According to r²SCAN+rVV10, In4GeTe3Se in Pa-3, #205 has a formation energy of -0.41 eV per atom.
According to DFT (r2SCAN), MnHf4N5 in I4/m has a shear modulus of 164 GPa and a Young's modulus of 406 GPa.
According to DFT (r2SCAN), LiAsTeO6 in R3, #146 has a shear modulus of 25 GPa and a Young's modulus of 68 GPa.
According to DFT (r2SCAN), the (20-25) surface of Zr2W3Re in R-3m has a surface energy of 3.24 J/m².
According to r²SCAN+rVV10, CsHf6Te2 in I4/mmm has a bulk modulus of 70 GPa.
According to hybrid DFT (HSE06), Rb4(SO4)Te in Pmc21, #26 has a calculated least direct gap of 3.14 eV, a density of 3.58 g/cm³ and an energy above competing phases of 16 meV/atom.
According to r²SCAN+rVV10, AgMgCl3 in R-3, #148 has a magnetic moment of 0.00 μB per atom.
According to DFT (r2SCAN), ThNiGe in P63/mmc has a volume of 20.0 Å³ per atom.
At the DFT (r2SCAN) level, CsTa4WSi10N20 in Amm2 (remark: the magnetic order is undecided) shows a magnetic moment of 0.00 μB per atom.
According to hybrid DFT (HSE06), Mg2ZnBeTe4 in I-4, #82 has a complexity factor of the holes in HSE06 of 1.7, a hole mass in HSE06, in the lightest direction of 0.62 mₑ, a hole mass in HSE06, in the heaviest direction of 0.65 mₑ, a least vertical distance from the holes' band to the next, near its edge, in HSE06 of 0.01 eV, an assured complexity factor of the holes in HSE06 of 1.7 and an assured density-of-states mass of the holes in HSE06 of 0.91 mₑ.
According to DFT (r2SCAN), the (100) BiPdO4 surface in Cmmm, #65 has a work function of 6.57 eV.
According to DFT (r2SCAN), the (10-12) Sm3Sc2Pt3 surface in P63/mcm, #193 has a work function of 3.20 eV.
At the DFT (r2SCAN) level, the (211) VPt8 surface in I4/mmm, #139 shows a work function of 5.08 eV.
According to r²SCAN+rVV10, CaY3Sb4S12 in Pm, #6 has a bulk modulus of 48 GPa.
According to r²SCAN+rVV10, Li2Ba2AgAsTe2 in P-3m1 has a calculated band gap of 0.81 eV.
At the DFT (r2SCAN) level, Co2Ni2N in Pmma, #51 shows a shear modulus of 81 GPa and a Young's modulus of 215 GPa.
At the DFT (r2SCAN) level, La2Th2CN3 in Pmmm, #47 shows a volume of 18.4 Å³ per atom.
At the DFT (r2SCAN) level, TaMo3N6 in P63/mcm, #193 shows a volume of 11.1 Å³ per atom.
According to hybrid DFT (HSE06), Ir2Si3S3 in R-3 has a calculated least direct gap of 2.14 eV.
At the hybrid DFT (HSE06) level, Zn4CrON4 in I-4, #82 shows a calculated least direct gap of 2.53 eV.
At the DFT (r2SCAN) level, Cu2ZnGe5P8 in P-4, #81 shows a magnetic moment of 0.00 μB per atom.
At the DFT (r2SCAN) level, V2Ni3Si in P63/mmc shows a volume of 11.7 Å³ per atom.
When Ba2Si3O8 (P21/c) is measured, the density is 3.93 g/cm³. According to DFT (r2SCAN), Ba2Si3O8 in P21/c, #14 has a density of 3.87 g/cm³ and a cohesive energy of 6.27 eV/atom.
At the r²SCAN0 level, AcSc7In8F48 in P-1, #2 shows a density of 3.85 g/cm³ and an energy above competing phases of 25 meV/atom.